Simulation summary

At the r²SCAN with HSE06 band edges level, Al on Zn's site in RbZn4(BO3)3 (P2/c) (site 4g at 0.21 0.33 0.56, in the growth that favours it most) shows a formation energy with Fermi level at valence band top (charge +1) of -2.54 eV.

According to r²SCAN with HSE06 band edges, V_Ta in tantalum oxyphosphate (Pnma) (in the growth environment that most promotes this defect) (remark: further charges may be stable; By its imaginary polar vibration the perfect crystal would distort at 0 K, and these numbers are for the undistorted form) has a formation energy with Fermi level at valence band top (charge -3) of 15.65 eV, a formation energy with Fermi level at valence band top (charge -4) of 18.86 eV and a formation energy with Fermi level at valence band top (charge -5) of 21.54 eV.

At the r²SCAN with HSE06 band edges level, F on O's site in AgSO3F (P21) (site 2a at 0.06 0.27 0.75) shows a transition level above valence band (0/-1) of 1.90 eV and a transition level below conduction band (0/-1) of 2.50 eV.

According to HSE06 hybrid DFT, a (010)-oriented surface of GaCd2AgSe2S2 (Cm) (terminated by GaCd2AgSe2S2 over GaCd2AgSe2S2, from the bulk band edges) has an ionization energy of 5.93 eV.

At the r²SCAN+rVV10 level, the (010) surface of Ba2ZnBi2 (Ibam) (ending in Ba over Bi) shows a surface energy of 0.40 J/m2.

According to HSE06 hybrid DFT, Al_i in rhombohedral AlBiO3 has a transition level above valence band (+3/+1) of 3.49 eV, a transition level below conduction band (+3/+1) of 0.65 eV, a transition level above valence band (+1/0) of 3.52 eV and a transition level below conduction band (+1/0) of 0.61 eV.

According to r2SCAN meta-GGA, a (10-12)-oriented surface of AuSmGe (P6_3mc) (terminated by a half-occupied layer of Au over Ge and 2 Sm and, on the other side, terminated by a half-occupied layer of Au over Ge) has a mean surface energy of 1.16 J/m² and a mean tensile surface stress averaged over directions of 0.6 N/m.

According to r2SCAN meta-GGA, neutral V_P in Pd5CaP2 (Immm) (phosphorus chemical potential at its upper limit) has a unrelaxed formation energy of 2.46 eV and a change of net moment of 0.0 μB.